Formula & Case & Method & Remark & Core-level Si 2p3/2 binding-energy shift (relative to Si bonded to 2 H and 2 N in gaseous SiH2(NEt2)2) [eV] \\
\hline
a-SiO2 with OH coverage of 4.1 nm⁻² & Si atom (in C4H12NSi; bonded to 2 H and N, and to O of the surface) of the adsorbed product of the step O-H* + SiH2(NEt2)2 → O-SiH2(NEt2)* + HNEt2, at a coverage of 0.69/nm² & HSE06 ΔSCF on r2SCAN+rVV10 geometries & not checked against measurements; one small patch, and a learned potential made the glass; the surface is metastable, as it has a lower form; the product may have lower forms & 1.31 \\